MS1 gives SrZnSi<sub>2</sub>N<sub>4</sub> (I-4, no. 82) a mean electron effective mass of 0.33 electron masses.
rVV10 gives SrGe<sub>2</sub>Br<sub>6</sub> (C2/m, no. 12) a mean electron effective mass of 0.59 electron masses.
rVV10 gives monoclinic Sn2STeSe2 (Cm, No. 8) a mean electron effective mass of 0.41 electron masses.
PBEsol predicts that Ba<sub>3</sub>Ca<sub>3</sub>Bi<sub>2</sub>SbH<sub>3</sub> (R32, no. 155) has a mean electron effective mass of 0.28 electron masses.
PBEsol gives Au<sub>3</sub>VS<sub>3</sub>Se (R3m, no. 160) (remark: doubtful) a mean electron effective mass of 0.52 electron masses.
LDA predicts that RbLiS (P4/nmm, no. 129) has a mean electron effective mass of 0.31 electron masses.
r2SCAN predicts that Ga<sub>4</sub>Te<sub>3</sub>Se<sub>3</sub> (P1, no. 1) (remark: doubtful) has a mean electron effective mass of 0.23 electron masses.
PBEsol predicts that ScGaAl<sub>2</sub>N<sub>4</sub> (Pmm2, no. 25) has a mean electron effective mass of 0.51 electron masses.
HSE06 predicts that In<sub>2</sub>Al<sub>5</sub>Sb<sub>4</sub>As<sub>3</sub> (R3m, no. 160) has a mean electron effective mass of 0.09 electron masses.
r²SCAN+rVV10 predicts that CsK<sub>2</sub>Ag<sub>3</sub>C<sub>6</sub> (C2/m, no. 12) (remark: doubtful) has a mean electron effective mass of 0.73 electron masses.
HSE06 gives Cs2SeI4 (I4/mmm) a mean electron effective mass of 0.61 electron masses.
M11-L gives AuCoS<sub>2</sub> (P6<sub>3</sub>/mmc, no. 194) a mean electron effective mass of 0.60 electron masses.
r2SCAN predicts that La2YTl3Se6 (C2/m) has a mean electron effective mass of 0.78 electron masses.
BEEF-vdW gives Mg<sub>3</sub>Zn<sub>3</sub>S<sub>4</sub>Se<sub>2</sub> (P4mm, no. 99) a mean electron effective mass of 0.28 electron masses.
vdW-DF-cx gives ScInAlN<sub>3</sub> (P3m1, no. 156) a mean electron effective mass of 0.53 electron masses.
r2SCAN gives K<sub>2</sub>CuIrH<sub>6</sub> (P-3m1, no. 164) a mean electron effective mass of 0.71 electron masses.
rVV10 predicts that HgAlSI (P3m1, no. 156) has a mean electron effective mass of 0.22 electron masses.
AM05 predicts that SrPb2F6 (Immm) has a mean electron effective mass of 0.78 electron masses.
r2SCAN gives CaSc<sub>2</sub>ZrO<sub>6</sub> (R-3, no. 148) (remark: doubtful) a mean electron effective mass of 1.66 electron masses.
PBEsol gives YGe2NbO8 (I-4m2) a mean electron effective mass of 1.93 electron masses.
LDA gives half-Heusler VCoSn (F-43m) a mean electron effective mass of 0.39 electron masses.
PBEsol gives K2NaOI (P4/mmm) a mean electron effective mass of 0.32 electron masses.
r²SCAN+D3(BJ) predicts that CsRbAg2Te2 (P-3m1) has a mean electron effective mass of 0.11 electron masses.
r2SCAN gives BaO<sub>3</sub> (Aea2, no. 41) a mean electron effective mass of 1.25 electron masses.